First-principles data

LDA predicts that ordered CuSn₀.₅Ge₀.₅O₃ [Pmm2] (remark: not the ground state; doubtful: it includes the strain energy of another functional's geometry) has an energy of mixing from CuGeO3 and CuSnO3 in the Pmma structure of 51.61 meV/atom.